Calculated properties

| Formula | Space group | System | experimental value | Theory | Remark | Mean electron mass [m_e] |
|---|---|---|---|---|---|---|
| AgInSeS | I212121 | - | - | DFT-r2SCAN | - | 0.10 |
| Al1 Ga3 N4 | Pc | - | - | GLLB-SC | - | 0.22 |
| Cd3Hg3Be5ZnS12 | P31m | -1.5% biaxial strain in the (0001) plane | - | DFT-r2SCAN | - | 0.21 |
| rocksalt lithium chloride | - | - | - | DFT-r2SCAN | - | 0.47 |
| Bi1 Cu1 F1 N1 | P3m1 | - | - | WC | - | 0.74 |
| Sc2TaNbO8 | P2 | +2.4% uniaxial strain along [100], other dimensions held | - | DFT-PBEsol | - | 1.88 |
| monoclinic InGaO3 | - | (010) plane strained biaxially by +4.5% | - | DFT-PBEsol | - | 0.18 |
| ScBN2 | C2/m | - | - | DFT (LDA) | doubtful: the gap is so narrow that the bands may be inverted | 0.63 |
| 4H-silicon carbide | - | +3% strain applied along the [0001] axis | unstrained SiC (4H, P63mc): electron mass 0.36 m_e (300 K) | DFT-PBEsol | - | 0.34 |
| Al2 La1 O6 Y1 | R32 | - | - | DFT-PBE | - | 1.32 |
| Pb1 S1 Se1 Sn1 | - | 2D sheet, under an in-plane biaxial strain of +2.25% | - | DFT (LDA) | - | 0.14 |
| S2 Se1 Sn3 | C2/m | +2% strain applied along the [001] axis | - | rSCAN | - | 0.22 |
| HgZn4Se4Te | Imm2 | +1.2% biaxial strain in the (001) plane | - | DFT-PBE | - | 0.05 |
| Ca1 Se4 Y2 | Fd-3m | - | - | DFT-PBE | - | 0.51 |
| Mg2 O5 Zn3 | I-4m2 | - | - | DFT-r2SCAN | - | 0.27 |
| Ga3AlO6 | Cm | +1.5% shear strain between [100] and [010] | - | DFT-PBEsol | - | 0.27 |
| Ba3 Hf2 O8 Sr1 | Amm2 | - | - | DFT-PBE | doubtful | 0.51 |
| MgHg2ZnSe4 | I-42m | - | - | DFT-PBEsol | doubtful: the gap is so narrow that the bands may be inverted | 0.04 |
| Ba3 Hf2 O9 Sn1 | P4/mmm | - | - | DFT-PBE | - | 0.42 |
| Al1 N2 Sc1 | P4/mmm | +3% (100) biaxial strain, out-of-plane dimension fixed | - | DFT-PBE | - | 0.26 |
| CsRbSn2Br6 | P4/mmm | - | - | PBE+D3(BJ) | - | 0.14 |
| Ca1 La2 O6 Zr1 | P2_1/c | - | - | DFT-PBE | doubtful | 1.07 |
| Ge2 S1 Se1 | Pmn2_1 | +2.4% (010) biaxial strain, out-of-plane dimension fixed | - | rev-vdW-DF2 | - | 0.28 |
| Cr2 La1 O6 Y1 | R3 | at p = 5 GPa | - | LDA+U | doubtful | 1.11 |